DFT results

## hexagonal Re6IrB3(21-31) surface (No. 186)
DFT (r2SCAN) results
specific surface energy: 3.15 J m⁻²

## orthorhombic NbSe5 (No. 63)
vdW-DF3-opt2 results
volume: 24.5 A^3/atom